Compound, Space group, Case, Theory, Remark, Result
"F-covered α-cristobalite SiO2(101), 4.9 F per nm²", -, "ligand transfer F* + Zn(CH3)2 → CH3* + ZnF(CH3), which hands CH3 to a top Si atom (originally bonded to 3 O and 1 F), surface unit cell of 1.63 nm²", ωB97M-V//r2SCAN+rVV10 with a CCSD(T) cluster correction, not checked against measurements, "adsorption energy E_ads prior to reaction, with negative values for exothermic adsorption -0.36 eV; reaction energy from the separated reactants to the separated products 0.33 eV; reaction energy before product desorption, relative to the separated reactants -0.16 eV; energy change on desorption of the gaseous product 0.49 eV"
uncovered (111) face of rhodium, -, "reacted PCl3 (split into P (on Rh) and 3 × Cl (on Rh)), surface coverage 1.01 nm⁻²", r2SCAN on r2SCAN+rVV10 geometries, other products may be lower, work function after adsorption 5.16 eV
"β-Ga2O3 (010), clean surface", -, "reaction Ga* + B(CH3)3(g) → [1 B in Ga's place]* + Ga(CH3)3(g) at a top Ga atom (originally bonded to 3 O), surface unit cell of 1.37 nm²", ωB97M-V//r2SCAN+rVV10, "not checked against measurements; the surface is metastable, as it has a lower form", conversion-step reaction energy (negative = exothermic) -1.07 eV
amorphous InGaZnO4, -, "O atom (bonded to 2 In and 1 Ga; 3.40 Å from the defect) at an O vacancy (charge +2; the missing O was bonded to 2 In and 2 Zn; nearest metals Zn at 2.1 Å, In at 2.3 Å, In at 2.4 Å, Zn at 2.6 Å and Ga at 3.2 Å)", LAK on r2SCAN geometries, such values missed their lab check; a learned potential made the glass, NQCC C_Q for ¹⁷O 4.28 MHz
nickel disilicide (NiSi2), "Fm-3m, #225", "free-standing 1.86 nm thick (111) film, slab of 18 atomic layers cleaved to leave Si 0.78 Å above the underlying Ni plane on each face", PBEsol on rescaled r2SCAN geometries, this method missed its lab check on elements' work functions, workfunction ϕ 4.60 eV
a-Ga-Zn-O (cation ratio Ga:Zn = 5:1), -, metal atom (of those within 4 Å) whose 1s level changes most at interstitial H (charge +1), DFT-r2SCAN, such values missed their lab check; a learned potential made the glass; some sites include a lasting rearrangement of the glass, "maximum absolute ⁷¹Ga quadrupolar coupling constant C_Q among 4 sites where that atom is Ga 20.5 MHz; 1σ spread of the ⁷¹Ga NQCC (C_Q, absolute value) across 4 Ga-occupied sites 4.4 MHz"
diamond cubic Si, Fd-3m, "interstitial B, net spin 1 μB at charge 0 and 0 μB at charge -1", HISS, "one charge is never the lowest (negative U); such barriers missed their lab check, and real ones can be far lower", "classical electron trapping barrier from configuration-coordinate potential energy curves, defect charge 0 before capture 0.02 eV; Marcus-theory energy barrier to electron capture, initial charge 0 0.01 eV; hole capture barrier from Marcus theory (initial charge state -1) 0.47 eV"
clean (0001) facet of Ru, -, "reaction Ru(dmbd)(CO)3 → Ru(dmbd)(CO)2* + CO* (Ru(dmbd)(CO)3 = tricarbonyl(2,3-dimethylbutadiene)ruthenium) at a full inhibitor layer of butanethiol (bound by BuSH → C4H9S* + ½ H2; 5.7 per nm²), 10 Pa gas pressure, 1.57 nm² cell", transition-state theory on r2SCAN+rVV10, "not checked against measurements; from a constrained structure, not a true saddle; other bonds change too; the final products' energy is unknown; the inhibitors move aside, over an unknown barrier; the top may be a constrained point on the way into the layer; with estimated vibrations", "log10(r_net / s⁻¹) per site at 150 °C, competing reactions neglected -41.1; log10(r_net / s⁻¹) per site at 250 °C, competing reactions neglected -33.8; log10(r_net / s⁻¹) per site at 350 °C, competing reactions neglected -28.8"
aqueous silicon oxynitride etch step in which water breaks the Si-N bond of the model cluster Si(OSiH3)2(OH)-NHSiH3 with the help of H3PO4, -, "explicit solvation by 3 further H2O, 1 mol dm⁻³ etchant, by an associative mechanism", PBE0-D3(BJ)/SMD//B3LYP-D4, this method missed its lab check, "complexation free energy at 25 °C (reactant complex minus separated reactants) 29.7 kJ mol⁻¹; Gibbs energy of activation Δ‡G for TS1 measured from the isolated reactants (formation of the Si-O bond, 25 °C) 60.9 kJ mol⁻¹; G(first intermediate, adduct) − G(separated reactants) at 25 °C 35.3 kJ mol⁻¹; Gibbs free energy of the second intermediate (adduct) relative to the separated reactants at 25 °C 31.3 kJ mol⁻¹; Gibbs free energy of the product complex relative to the separated reactants at 25 °C -29.3 kJ mol⁻¹"
the aqueous cleavage of the Si-Si bond of SiH2F-SiH3 (a cluster model of silicon) by F⁻, -, "3 further explicit waters, etchant at 1 mol/L, associative path", ωB97M-V/SMD//B3LYP-D4, this method missed its lab check, "electronic energy ΔE of the prereaction complex referenced to the free reactants -27.6 kJ mol⁻¹; first-intermediate (adduct) electronic energy relative to the free reactants -69.0 kJ mol⁻¹; Eel(TS2, Si–Si breaking) − Eel(separated reactants) 1.9 kJ mol⁻¹; ΔEel(separated reactants → IM2, bond broken and new group on the central atom) -4.9 kJ mol⁻¹; electronic energy of the third intermediate relative to the separated reactants (with the bond broken and a new group on the center) -20.7 kJ/mol; electronic energy of the fourth transition state relative to the separated reactants (2 H transfers) -3.6 kJ/mol"
"CH2CHCH2/CoAl(110), Al/Co-terminated surface", -, 0.91 nm² surface supercell, RPBE//rev-vdW-DF2, not checked against measurements; lies above a mixture of thinner and denser layers in rev-vdW-DF2, "average formation energy per adsorbed species at 5.5 per square nanometre, relative to CH4 and H2 in the gas phase 4.05 eV"
gaseous IrI4, -, name: iridium tetraiodide, ωB97M-V//ωB97X-D3(BJ), a ground state's spin is unsure, energy of the relaxed anion relative to the anion at the neutral geometry -0.48 eV
AlCl3 on clean Pd(111), -, "adsorbed as the whole molecule, 0.95 per square nanometre", r2SCAN+rVV10, -, adsorbate net charge from Bader analysis 0.23 e; ΔWF on adsorption 0.21 eV
surface reaction SiF2* → SiF* + F* on the Ni-terminated δ-Ni2Si(100) surface (axes b < a < c), -, -, rev-vdW-DF2, not checked against measurements, ΔE_rxn (species adsorbed separately) 0.54 eV
CHNH* on mixed Ru/Si-terminated RuSi(110) (CsCl structure), -, -, r2SCAN+rVV10//rev-vdW-DF2, the same calculation in rev-vdW-DF2 missed its lab check, "formation energy referenced to gas-phase CH4, NH3 and H2 1.83 eV"
gas-phase dissociative electron attachment e⁻ + BMe2(NEtMe) → BMe2⁻ + NEtMe, -, -, CCSD(T)//ωB97X-D3(BJ), not checked against measurements, thermochemical threshold at 0 K 5.16 eV
Mo(NH)(CO)* decomposition to MoN(CO)* + H* over Mo/N-terminated β-Mo2N(001), -, -, harmonic transition-state theory on rev-vdW-DF2, this method missed its lab check on barriers, decadic logarithm of the forward rate coefficient in s⁻¹ at 200 °C 1.8; decadic logarithm of the forward rate coefficient in s⁻¹ at 300 °C 3.8; decadic logarithm of the forward rate coefficient in s⁻¹ at 400 °C 5.2; base-10 logarithm of the per-site reverse rate constant in s⁻¹ at 300 °C and unit coverages 3.8
Ca-Zr co-doped wurtzite GaN with 8.33% Ca and 8.33% Zr on the cation sites, -, "unstressed, disorder represented by a single Ga40Ca4Zr4N48 quasirandom cell", DFT-PBEsol, not checked against measurements, cell length a 3.269 Å; c lattice parameter 5.232 Å
amorphous Si3N4 with 4.3 NH2 and 4.3 NH per nm², -, "reaction [CHO2]* + Ru(EtCp)2 → EtCp* + [CHO2]Ru(EtCp) (Ru(EtCp)2 = bis(ethylcyclopentadienyl)ruthenium) at a full inhibitor layer of HCOOH (bound by HCOOH + NH2* → CHO2* + NH3; 4.3 per nm²), 1.16 nm² cell, gas at 10 Pa", transition-state theory on ωB97M-V//r2SCAN+rVV10, "not checked against measurements; a higher saddle may lie on the way; from a constrained structure, not a true saddle; its edge-sharing tetrahedra may be unusually reactive; one patch of a glass that a learned potential made; the slab has a lower form; with estimated vibrations", log10(k/s⁻¹) from the adsorbed state at 250 °C -30.7
Au_Se in free-standing monolayer 2H-WSe2, -, -, DFT-HSE06, not checked against measurements, formation energy when neutral (from fcc Au and solid Se) 3.44 eV
Si dangling bond back-bonded to three O atoms near the interface of SiO2 on Si0.75Ge0.25(110) strained to Si, -, "4.3 Å into the amorphous SiO2 from interface 2, total charge 0, reaction: Si• + H2O → Si-OH + H", HISS, one path at one site in one model; an end point may not be fully relaxed; not checked against measurements, energy of the reaction-path starting point relative to the neutral dangling bond and H2O at infinite separation 0.04 eV; ETS relative to neutral DB + H2O(g) 0.36 eV; ΔEFS vs. DB⁰ + H2O(g) -0.68 eV
gas-phase dissociation PH2(NEt2) → PH2 + NEt2, -, -, CCSD(T)//ωB97X-D3(BJ), not checked against measurements, D_0 2.75 eV
Ag(111)/wz-GaN(0001)/Ag(111) heterostructure under short-circuit conditions, -, "tFE = 8 cation layers, Ag (FCC) strained to match the FE, single domain, abrupt metal/FE interfaces", PBEsol with a finer k-mesh on r2SCAN+rVV10 geometries, the same calculation in r2SCAN+rVV10 missed its lab check; includes any change in the interface's bonding, change in electron Schottky barrier height on polarization reversal (P away from minus toward the electrode) 0.79 eV
reaction Co(tmeda)Cl2* + SiH3* → Co(tmeda)Cl* + SiH3Cl* on Co/Si-terminated CoSi(100), -, tmeda: tetramethylethylenediamine, harmonic transition-state theory on RPBE//rev-vdW-DF2, "the barrier may be far too high, as the path may not begin at the reactant's lowest pose", "200 °C forward rate constant per site at unit coverages, log10(k/s⁻¹) 7.0; 300 °C forward rate constant per site at unit coverages, log10(k/s⁻¹) 8.1; 400 °C forward rate constant per site at unit coverages, log10(k/s⁻¹) 8.9; base-10 logarithm of the per-site reverse rate constant in s⁻¹ at 300 °C and unit coverages 8.9"